Computed values

transition-state theory on r2SCAN+rVV10 gives the reaction [C4H10O3Si]H* + HfCl4 → [C4H10O3Si]HfCl3* + HCl at a full inhibitor layer of butyltrihydroxysilane (bound by Si(nBu)(OH)3 + OH* → SiC4H11O3* + H2O; 4.2 per nm²) on amorphous HfO₂ with 6.7 OH/nm² (cell footprint 1.19 nm², gas pressure set to 10 Pa) (remark: not checked against measurements; from a constrained structure, not a true saddle; one patch of a glass that a learned potential made; the products lie above the transition state; the reference layer relaxed to a lower form; the separated products may be too high; with estimated vibrations) a log10 of the site-normalized net reaction rate in s⁻¹ at 150 °C, with competing channels neglected of -2.3, a log10 of the site-normalized net reaction rate in s⁻¹ at 250 °C, with competing channels neglected of -1.8 and a log10 of the site-normalized net reaction rate in s⁻¹ at 350 °C, with competing channels neglected of -1.6.
r2SCAN+rVV10 gives tris(methylcyclopentadienyl)yttrium adsorbed on a full inhibitor layer of aniline (bound by aniline → C6H6N* + ½ H2; 4.5 per nm²) on clean (100) surface of TiN (in-plane cell area 1.78 nm²) (remark: not checked against measurements) a molecular E_ads, negative for exothermic adsorption of -0.55 eV.
r2SCAN+rVV10 predicts that the reaction O-H* + Mn(EtCp)2 → O-Mn(EtCp)* + EtCpH (Mn(EtCp)2 = bis(ethylcyclopentadienyl)manganese) on methylated amorphous SiO₂ with 2.8 × 10¹⁴ Si-CH₃/cm² and 1.4 × 10¹⁴ OH/cm² (SiOCH model) (in-plane cell area 1.45 nm²) (remark: one patch of a glass that a learned potential made; the slab may have a lower form) has a ΔZPE‡ relative to the separated reactants of -0.09 eV.
transition-state theory on r2SCAN+rVV10 predicts that bis(ethylcyclopentadienyl)ruthenium adsorbed on a full inhibitor layer of butanethiol (bound by BuSH → C4H9S* + ½ H2; 5.3 per nm²), less one molecule per cell, on (2×1)-O/W(110) with 1/2 ML of O at 3-fold sites (in-plane cell area 1.70 nm²) (remark: not checked against measurements; the reference layer relaxed to a lower form; with estimated vibrations) has a kB T² d ln k_des/dT for molecular desorption at 250 °C of 0.67 eV, a log10(A_des / s⁻¹) for molecular desorption at 250 °C of 18.2, a log10 of the molecular desorption rate constant in s⁻¹ at 150 °C of 10.3, a log10 of the molecular desorption rate constant in s⁻¹ at 250 °C of 11.8 and a log10 of the molecular desorption rate constant in s⁻¹ at 350 °C of 12.8.
r2SCAN+rVV10 gives the reaction Ru(tmm)(CO)3 → Ru(tmm)(CO)3* (between the inhibitors; Ru(tmm)(CO)3 = tricarbonyl(trimethylenemethane)ruthenium) at a full inhibitor layer of butylamine (bound by BuNH2 → C4H10N* + ½ H2; 2.5 per nm²) on bare Ru(0001) surface (in-plane cell area 1.57 nm²) (remark: not checked against measurements; the inhibitors move aside, over an unknown barrier) an adsorbed-product state energy with respect to the isolated reactants of -3.17 eV.
r2SCAN+rVV10 predicts that the reaction Hf(NMe2)4 → C8H23HfN4* + H* (by C-H scission; Hf(NMe2)4 = tetrakis(dimethylamido)hafnium) at a full inhibitor layer of aniline (bound by aniline → C6H6N* + ½ H2; 3.9 per nm²), less one molecule per cell, on bare Cu(100) surface (in-plane cell area 1.01 nm²) (remark: not checked against measurements; from a constrained structure, not a true saddle; the inhibitors move aside, over an unknown barrier) has a ΔETS (vs. separated reactants) of 0.19 eV and an activation energy Ea referenced to the adsorbed state of 1.27 eV.